Task: estimate the DFT-HSE06 result for SrGaTaO5 [C2/c].
Answer: theoretical VBM–CBM gap 5.25 eV